Calculated properties

hydroxylated α-cristobalite SiO₂(101) (single silanols, 4.9 OH/nm²), band of the Hf-O stretch of OH bonded to Hf (the higher in wavenumber of 2 such; one mode per cell) at the reacting site after the step O-HfCl2(OH)* + H2O → O-HfCl(OH)2* + HCl (earlier: HfCl4 binds at O-H and loses Cl as HCl, then H2O replaces the grafted group's Cl with OH, releasing HCl), 1.6 nm² cell by GGA-PBEsol (remark: such values missed their lab check in r2SCAN+rVV10; the product may have lower forms; less sure, as it couples to atoms that were held) → harmonic normal-mode frequency 710 cm^-1